First-principles data

amorphous Y2Si2O7, one triplet O2 molecule, at one cell's lowest site, centred 2.4 Å from the nearest atom of the undisturbed glass, closest contact O to Y 2.65 Å | r²SCAN on r²SCAN+rVV10 geometries (remark: not checked against measurements; a learned potential made the glass; the search can miss sites where the gas takes an electron or reacts) | solution energy (from the free gas, negative if bound) 0.28 eV
TiSi2 (titanium disilicide) in Cmcm, Ag(Si) defect, lowest-energy inequivalent site, rich limits bounded by the elemental phases or spontaneous vacancy formation, competing compounds not considered | optB86b-vdW on r²SCAN geometries (remark: not checked against measurements) | solution energy (Ti-rich, Ag from bulk Ag) -0.06 eV | solution energy (Si-rich, Ag from bulk Ag) 0.79 eV
Co atom inserted into amorphous Ta2O5, charge state 0, averaged over the lowest-energy site in each cell | r²SCAN (remark: not checked against measurements; a learned potential made the glass; charge or spin leaves the guest in some cells; an electronic state is unsure) | solution energy (against bulk Co) 1.81 eV | solution energy (against a free Co atom) -2.82 eV
an extra Y atom in amorphous SiOₓ with x = 1.5, charge +2, Fermi level at mid-gap, mean over cells' lowest sites | HSE06 on r²SCAN geometries (remark: not checked against measurements; the glass is a bond-switching model; the glass settled further in some cells; charge or spin leaves the guest in some cells) | solution energy (against a free Y atom) -2.53 eV
V2AlC (vanadium aluminum carbide) in P6_3/mmc, Cr(V) defect | optB86b-vdW on r²SCAN geometries (remark: not checked against measurements) | solution energy (against bulk Cr and bulk V) 0.73 eV
N6Ta5 in P6_3/mcm, Ir(N) defect | PBEsol on r²SCAN geometries (remark: not checked against measurements) | solution energy (against bulk Ir and N2) 4.67 eV
RhAl (rhodium aluminide) in Pm-3m, Br(i) defect, most stable position, Br coordination: 2 Al + 4 Rh, Br source: Br2(g) | RPBE on rescaled r²SCAN geometries (remark: not checked against measurements; the small cell strains the interstitial, raising its energy) | solution energy (without zero-point energy) 8.82 eV | solution energy (with zero-point energy from r2SCAN) 8.85 eV
Al3Sc (scandium trialuminide) in Pm-3m, Os(Al) defect, rich limits from the elemental reference phases or the onset of spontaneous vacancy formation, neglecting secondary compound phases | r²SCAN (remark: not checked against measurements) | solution energy (Al-rich, Os from bulk Os) -0.23 eV | solution energy (Sc-rich, Os from bulk Os) -0.89 eV
VN (vanadium nitride) in P-6m2, La(V) defect | PBEsol on r²SCAN geometries (remark: not checked against measurements) | solution energy (against bulk La and bulk V) 7.45 eV
TiAlN2 in I41/amd, S trapped at a vacancy of Ti, S next to 2 N, one Al atom moved from its own site to a site of Ti, including the vacancy's formation, S taken from H2S with release of H2, removed Ti referred to the pure element | r²SCAN (remark: not checked against measurements) | solution energy (without zero-point energy) 7.23 eV | solution energy (with zero-point energy) 7.17 eV
N5Ta4 in I4/m, Mg(i) defect | PBEsol on r²SCAN geometries (remark: not checked against measurements) | solution energy (against bulk Mg) -0.45 eV
OsAl in Pm-3m, Fe on Os's site | RPBE on r²SCAN geometries (remark: not checked against measurements) | solution energy (against bulk Fe and bulk Os) 0.27 eV
NbN in P-6m2, Pt on N's site, rich limits set by the pure elements or spontaneous vacancies, ignoring other compounds | PBEsol on r²SCAN geometries (remark: not checked against measurements) | solution energy (Nb-rich, Pt from bulk Pt) 6.69 eV | solution energy (N-rich, Pt from bulk Pt) 9.35 eV
ZrSi2 (zirconium disilicide) in Cmcm, Cl(i) defect, lowest-energy site, Cl kicks out Si and occupies its site, Cl coordinated by 2 Zr and 7 Si, host Si displaced off-lattice, Cl referenced to HCl with H2 as by-product | r²SCAN (remark: not checked against measurements) | solution energy (without zero-point energy) 4.79 eV | solution energy (with zero-point energy) 4.78 eV
CNTi2 in I4_1/amd, B trapped at a vacancy of Ti, B at Ti vacancy, 1 N and 2 C neighbours, vacancy formation included, B from B2H6 releasing H2, elemental Ti reference | r²SCAN+rVV10 on rescaled r²SCAN geometries (remark: not checked against measurements) | solution energy (without zero-point energy) 5.16 eV | solution energy (with zero-point energy from r2SCAN) 4.84 eV
Y atom inserted into amorphous Ru50Ti50, starting positions at the largest voids, after relaxation, mean over sites | RPBE on r²SCAN geometries (remark: not checked against measurements; a learned potential made the glass; the glass settled further at some sites) | solution energy (against bulk Y) 0.24 eV | solution energy at the easiest hop's saddle (against bulk Y) 1.86 eV
CoSi2 (cobalt disilicide) in Fm-3m, O trapped at a vacancy of Co, oxygen absorbed from gaseous O2 at a site bordered by 2 Si, counting the cost of creating the vacancy by moving one Co to its elemental phase | r²SCAN+rVV10 on rescaled r²SCAN geometries (remark: not checked against measurements) | solution energy (without zero-point energy) -0.23 eV | solution energy (with zero-point energy from r2SCAN) -0.21 eV
interstitial Au atom in organosilicate glass (SiCOH) with CH3:Si = 1:1, charge state 0, averaged over the lowest-energy site in each cell | DD-PBE0 on r²SCAN geometries (remark: not checked against measurements; the glass is a bond-switching model) | solution energy (against a free Au atom) 0.38 eV
NbAl3 in I4/mmm, interstitial S, most stable site, S next to 3 Al and 2 Nb, S taken from S2 gas | PBEsol on rescaled r²SCAN geometries (remark: not checked against measurements) | solution energy (without zero-point energy) 2.64 eV | solution energy (with zero-point energy from r2SCAN) 2.70 eV
TiSi (titanium monosilicide) in Pnma, Mo(Si) defect, rich limits from the elemental reference phases or the onset of spontaneous vacancy formation, neglecting secondary compound phases | RPBE on r²SCAN geometries (remark: not checked against measurements) | solution energy (Ti-rich, Mo from bulk Mo) 1.25 eV | solution energy (Si-rich, Mo from bulk Mo) 2.72 eV
Al3Ni2 in P-3m1, Mn(Al) defect, lowest-energy inequivalent site | RPBE on r²SCAN geometries (remark: not checked against measurements) | solution energy (against bulk Mn and bulk Al) 1.22 eV
MoP (molybdenum phosphide) in P-6m2, Rh(i) defect | optB86b-vdW on r²SCAN geometries (remark: not checked against measurements) | solution energy (against bulk Rh) 4.55 eV
an extra Bi atom in amorphous Ru72B28, relaxed from the largest voids, mean over sites | RPBE on r²SCAN geometries (remark: not checked against measurements; a learned potential made the glass) | solution energy (against bulk Bi) 2.48 eV
ZrB2 (zirconium diboride) in P6/mmm, Sc(Zr) defect | RPBE on r²SCAN geometries (remark: not checked against measurements; may not be converged with the cell's size) | solution energy (against bulk Sc and bulk Zr) 0.15 eV
amorphous phase of GeS2, one H2O molecule, min.-energy site, 1 cell, d(center–nearest atom) = 1.95 Å in pristine glass, min. contact d(O···Ge) = 1.94 Å | r²SCAN+rVV10 (remark: not checked against measurements; a learned potential made the glass; bonds of the glass change) | solution energy (from the free gas, negative if bound) -0.86 eV | zero-point correction to the solution energy 0.08 eV
NbC (niobium carbide) in Fm-3m, Ti(i) defect | PBEsol on r²SCAN geometries (remark: not checked against measurements; the ideal crystal is unstable in this method) | solution energy (against bulk Ti) 7.61 eV
TiN (titanium nitride) in Fm-3m, Bi(N) defect | RPBE on r²SCAN geometries (remark: not checked against measurements) | solution energy (against bulk Bi and N2) 11.91 eV
TaN (tantalum nitride) in P-62m, He trapped at a vacancy of Ta, Ta vacancy plus He, lowest of the inequivalent sites, 6 N and 2 Ta around it, vacancy formation energy included, He relative to He gas, removed Ta relative to pure Ta | r²SCAN (remark: not checked against measurements) | solution energy (without zero-point energy) 4.08 eV | solution energy (with zero-point energy) 4.18 eV
Re (rhenium) in P6_3/mmc, F(i) defect, most favorable position, F 4-fold coordinated by Re, with respect to F in gaseous F2 | r²SCAN+rVV10 on rescaled r²SCAN geometries (remark: not checked against measurements) | solution energy (without zero-point energy) 1.74 eV | solution energy (with zero-point energy from r2SCAN) 1.80 eV
interstitial Ti atom in organosilicate glass (SiCOH) with CH3:Si = 1:1, charge state +2, EF at midgap, averaged over the lowest-energy site of each cell | HSE06 on r²SCAN geometries (remark: not checked against measurements; the glass is a bond-switching model) | solution energy (against a free Ti atom) -2.56 eV
CuAl2 in I4/mcm, V on Cu's site, rich limits set by the pure elements or spontaneous vacancies, ignoring other compounds | r²SCAN (remark: not checked against measurements) | solution energy (Cu-rich, V from bulk V) 1.12 eV | solution energy (Al-rich, V from bulk V) 0.64 eV
Co atom inserted into amorphous SnO2, charge state +2, EF at midgap, averaged over the lowest-energy site of each cell | PBEsol on r²SCAN geometries (remark: not checked against measurements; a learned potential made the glass; an electronic state is unsure) | solution energy (against bulk Co) -2.01 eV | solution energy (against a free Co atom) -7.83 eV